DFT results

| Crystal | Space group | Case | Method | Remark | Result |
|---|---|---|---|---|---|
| WMoN2 | P-3m1 | +3% biaxial strain in the (0001) plane, other dimensions held | DFT (LDA) | - | density of states within about 0.2 eV of the Fermi level 0.477 states/eV per atom; mean Fermi velocity 6.744 10⁵ m/s |
| orthorhombic NiPtIr2Si4 | Amm2, no. 38 | - | DFT (PBE) | - | density of states within about 0.2 eV of the Fermi level 0.281 states/eV per atom |
| tetragonal ordered Hf0.75Zr0.25N | I4/mmm, no. 139 | biaxially strained by +2.4% in the (110) plane, cell otherwise fixed | DFT (PBE) | - | density of states within about 0.2 eV of the Fermi level 0.331 states/eV per atom; energy relative to the unstrained cell 24.30 meV/atom; mean in-plane stress, positive in tension 13.27 GPa |
| rock-salt ZrN | Fm-3m | - | DFT (r2SCAN) | - | density of states within about 0.2 eV of the Fermi level 0.326 states/eV per atom; mean Fermi velocity 10.40 10⁵ m/s |
| monoclinic Ni2IrTiSi4 | Pm, no. 6 | - | DFT (LDA) | - | density of states within about 0.2 eV of the Fermi level 0.305 states/eV per atom |
| monoclinic Pd3PtGe2Si2 | Pm, no. 6 | at 6 gigapascals | DFT (PBEsol) | - | density of states within about 0.2 eV of the Fermi level 0.232 states/eV per atom |
| hexagonal YDy | P-6m2, no. 187 | - | DFT (LDA) | - | density of states within about 0.2 eV of the Fermi level 5.871 states/eV per atom; mean Fermi velocity 0.775 10⁵ m/s; spin polarisation near the Fermi level -73.38 %; largest spin moment on one atom 4.603 μB |
| orthorhombic AlPd4TiI2 | Imm2, no. 44 | (001) biaxial strain, ε = +1.2% | DFT (LDA) | - | density of states within about 0.2 eV of the Fermi level 0.715 states/eV per atom |
| Pb2Si3Ge5 | I-4m2 | - | SCAN | - | density of states within about 0.2 eV of the Fermi level 0.066 states/eV per atom |
| monoclinic Si5C3 | Cm, no. 8 | - | DFT (r2SCAN) | - | density of states within about 0.2 eV of the Fermi level 0.098 states/eV per atom |
| monoclinic Pt2CoFeB4 | Pm, no. 6 | biaxially strained by +1.6% in the (100) plane, cell otherwise fixed | DFT (PBE) | doubtful: the average over energy may be far from the value at the Fermi level itself, and can even change the other way | density of states within about 0.2 eV of the Fermi level 0.251 states/eV per atom |
| SnVS4 | - | two-dimensional (2D) nanosheet | DFT (LDA) | - | density of states within about 0.2 eV of the Fermi level 0.521 states/eV per atom; spin polarisation near the Fermi level 5.33 %; largest spin moment on one atom 0.205 μB |
| tetragonal Au2BaSe2 | I4/mmm, no. 139 | - | DFT (LDA) | doubtful | density of states within about 0.2 eV of the Fermi level 0.037 states/eV per atom |
| La2Au2GeIn | P3m1 | +1% uniaxial strain along [1-100] | DFT (PBE) | - | density of states within about 0.2 eV of the Fermi level 0.668 states/eV per atom; energy relative to the unstrained cell 0.469 meV/atom; uniaxial stress, positive in tension 0.496 GPa |
| ZrMoSi2 | Pmm2 | - | DFT (PBEsol) | - | density of states within about 0.2 eV of the Fermi level 0.458 states/eV per atom; mean Fermi velocity 5.400 10⁵ m/s |
| monoclinic NbBiP2I2 | P2/m, no. 10 | lattice parameters set to InNbP2I2 values | PBE+D3(BJ) | - | density of states within about 0.2 eV of the Fermi level 0.467 states/eV per atom |